N12 run on NiNb2S6 (nickel niobium sulfide) in C2/m, neutral vacant S site (next to 2 Nb and 1 Ni), supercell of 27 atoms finished: mean density of states in a window of roughly ±0.4 eV centred on EF = 0.284 states/eV per atom
r2SCAN+rVV10 run on Mg-Ru-Sn compound Mg2RuSn in P63/mmc (remark: doubtful: the average over energy may be far from the value at the Fermi level itself, and can even change the other way) finished: mean density of states in a window of roughly ±0.4 eV centred on EF = 0.571 states/eV per atom
BLYP run on Y-Ni-Sn compound Y6NiSn2 in P-62m finished: mean density of states in a window of roughly ±0.4 eV centred on EF = 1.242 states/eV per atom
DFT (LDA) run on Ca2Zn2In in P4/mbm, neutral Ca vacancy, 30-atom cell finished: mean density of states in a window of roughly ±0.4 eV centred on EF = 0.590 states/eV per atom
DFT-PBEsol run on CaPt3Ga2 in P6/mmm (remark: doubtful) finished: mean density of states in a window of roughly ±0.4 eV centred on EF = 0.244 states/eV per atom
DFT-PBEsol run on Sc3C2 (scandium carbide) in P-3m1 finished: mean density of states in a window of roughly ±0.4 eV centred on EF = 0.470 states/eV per atom
PBEsol+SOC run on Ni-Sn compound NiSn4 in P4/nbm, Al substitutional on Sn, x_Al = 12.5% finished: mean density of states in a window of roughly ±0.4 eV centred on EF = 0.439 states/eV per atom
DFT-PBEsol run on D022 tantalum trialuminide, Mn substitutional on Ta, 1 out of 9 finished: mean density of states in a window of roughly ±0.4 eV centred on EF = 0.212 states/eV per atom, spin polarization around the Fermi energy = 5.16 %, total magnetization of the cell = 1.958 μB, largest single-site spin moment (m_max) = 2.136 μB
DFT-PBEsol run on Ag-Au-In compound AgAuIn4 in I422 (remark: doubtful) finished: mean density of states in a window of roughly ±0.4 eV centred on EF = 0.341 states/eV per atom
DFT-r2SCAN run on Nb-Ir-Co compound NbIrCo4 in F-43m, neutral vacant Co site, supercell of 24 atoms finished: mean density of states in a window of roughly ±0.4 eV centred on EF = 0.922 states/eV per atom, spin polarization around the Fermi energy = -50.94 %, total magnetization of the cell = 27 μB, largest single-site spin moment (m_max) = 1.921 μB
HISS run on Sc2CoAl8 in P4/mmm, neutral C interstitial, 33-atom cell finished: mean density of states in a window of roughly ±0.4 eV centred on EF = 0.227 states/eV per atom
r2SCAN+SOC run on NbHf3CN2 in I4mm, W substitutional on Hf (4-fold site), 1 out of 15 finished: mean density of states in a window of roughly ±0.4 eV centred on EF = 0.382 states/eV per atom
DFT-r2SCAN run on Ti4Ta3NbC8 (titanium tantalum niobium carbide) in C2/m, P substitutional on C (site 2 of 4), x_P = 12.5% finished: mean density of states in a window of roughly ±0.4 eV centred on EF = 0.343 states/eV per atom
DFT-r2SCAN run on Fe4RuSi7 (iron ruthenium silicide) in I4/mmm, mid pair finished: mean density of states in a window of roughly ±0.4 eV centred on EF = 0.490 states/eV per atom, spin polarization around the Fermi energy = -7.85 %, total magnetization of the cell = 3.617 μB, largest single-site spin moment (m_max) = 0.803 μB, pair binding energy (negative = bound) = 1.173 eV
r2SCAN+SOC run on Ir2Si (iridium silicide) in Pnma, Ga substitutional on Si, 1 out of 8 finished: mean density of states in a window of roughly ±0.4 eV centred on EF = 0.453 states/eV per atom
DFT-HSE06 run on Cs2HgF5 (cesium mercury fluoride) in P4/mmm, neutral vacant F site (6-fold site), supercell of 32 atoms finished: mean density of states in a window of roughly ±0.4 eV centred on EF = 0.357 states/eV per atom